Simulation summary

When Pt_{Ga} in wurtzite gallium(III) nitride (q = -1, spin state 2S = 2) is calculated with PBEsol (remark: its small supercell probably lowers the symmetry), the on-site force constant of Pt along the softest direction is 6.8 eV/Å², the on-site force constant of Pt along the intermediate principal axis is 7.0 eV/Å² and the maximum principal value of the onsite force-constant tensor Φii of the platinum atom is 14.5 eV/Å².